Simulation summary

When HfReSe3Te in P3m1 is calculated with vdW-DF2, the cell volume per atom is 27.7 Å^3/atom.